According to r²SCAN, Au₄Ag₄Pd (I4/mmm, #139) has a maximum ρλ over the transport axes of 17.6 ×10⁻¹⁶ Ω m². At the r²SCAN level, In₄AuEu (Cmcm, #63) shows a maximum ρλ over the transport axes of 27.8 ×10⁻¹⁶ Ω m². According to r2SCAN+U, CoMg₃O₄ (Cmmm, #65) has a V/N of 9.4 Å^3/atom. At the r²SCAN level, PdRh₂Ru (R3̄m, #166) shows a Ru 4d PDOS per atom integrated over occupied states of 7.1, a normalized first moment of the occupied Ru 4d projected density of states about E_F of -3.34 eV, a Rh 4d PDOS per atom integrated over occupied states of 8.1, a normalized first moment of the occupied Rh 4d projected density of states about E_F of -3.04 eV, a Pd 4d PDOS per atom integrated over occupied states of 9.2 and a normalized first moment of the occupied Pd 4d projected density of states about E_F of -3.02 eV. According to r²SCAN, Sn₂Mg₂Sr (P4/nmm, #129) has a Sn 5s PDOS per atom integrated over occupied states of 1.7, a normalized first moment of the occupied Sn 5s projected density of states about E_F of -7.63 eV, a Sn 5p PDOS per atom integrated over occupied states of 4.0 and a normalized first moment of the occupied Sn 5p projected density of states about E_F of -2.39 eV. At the r²SCAN level, ZnPdZr (Cmcm, #63) shows an average partial charge on zirconium by Bader partitioning of 1.64 e, an average partial charge on palladium by Bader partitioning of -1.47 e and an average partial charge on zinc by Bader partitioning of -0.16 e. According to r2SCAN+rVV10, HgGeSb₂ (I4̄2d, #122) has an interband ε_2 at 0.5 eV of 7.3, an interband ε_2 at 0.75 eV of 13, an interband ε_2 at 1 eV of 26, an interband ε_2 at 1.25 eV of 24, an interband ε_2 at 1.5 eV of 19 and an interband ε_2 at 2 eV of 12. At the r²SCAN level, Ti₅Si₂Te (I4/mcm, #140) shows a Ti 3d PDOS per atom integrated over occupied states of 3.1, a normalized first moment of the occupied Ti 3d projected density of states about E_F of -1.42 eV, a Si 3p PDOS per atom integrated over occupied states of 3.1, a normalized first moment of the occupied Si 3p projected density of states about E_F of -3.18 eV, a Te 5s PDOS per atom integrated over occupied states of 1.6 and a normalized first moment of the occupied Te 5s projected density of states about E_F of -13.14 eV. At the r2SCAN+rVV10 level, AuY₈Te₄Se₃ (R3̄m, #166) shows an E_f of -1.69 eV per atom. According to r²SCAN, CuCaO₂ (Cmmm, #65) has an average partial charge on calcium by Bader partitioning of 1.57 e, an average partial charge on copper by Bader partitioning of 1.00 e and an average partial charge on oxygen by Bader partitioning of -1.28 e. At the r2SCAN+rVV10 shifted to the HSE06 gap level, C₁₁H₈F₇N₂O₃PS (Pc, #7) shows a RI at 589 nm (vibration direction 25° from a) of 1.55, a refractive index at 589 nm for light polarized along b of 1.77 and a refractive index (589 nm, 49° from c) of 1.80. At the r²SCAN level, Ca3Au4Al4 (Immm) shows a C11 of 139 GPa, a C12 of 73.0 GPa, a C13 of 45.1 GPa, a C22 of 116 GPa, a C23 of 50.7 GPa and a C33 of 148 GPa.